Task: estimate the r²SCAN result for manganese iron cobalt antimonide (Mn3FeCo4Sb2) (I4/mmm).
Answer: shear modulus of elasticity 57 GPa and Young's modulus of elasticity 146 GPa

Task: estimate the r²SCAN result for Bi2Ge3O9 (P63/m).
Answer: mass density 6.16 g cm⁻³, ΔE vs. competing phases 21 meV per atom and cohesion energy 4.63 eV/atom

Task: estimate the r²SCAN result for scandium magnesium ruthenium arsenide (Sc4MgRu6As6) (Im-3m) (remark: the magnetic order is undecided).
Answer: magnetization M 0.06 μ_B/atom

Q: What does GGA-PBEsol give for TiVB3 (Cmcm)?
A: The cell volume per atom is 8.6 Å³ per atom.

Task: estimate the r2SCAN+rVV10 result for the (021) surface of calcium palladium tin oxide (CaPdSn2O6) (Cmmm).
Answer: VBM depth below vacuum 4.88 eV

Task: estimate the HSE result for dellaite (Ca6Si3O11(OH)2).
Answer: calculated minimum direct band gap 6.34 eV

Q: What does r2SCAN+U give for copper nickel oxide (CuNi4O5) (C2/m)?
A: The incompressibility is 206 GPa.

Task: estimate the r²SCAN result for Sc6SeO12 (R-3).
Answer: ΔE_f -3.20 eV/atom